Calculated properties

Within r2SCAN, TlMnFeS₃ [Pmm2, #25] is found to have a calculated band-gap energy of 0.61 eV.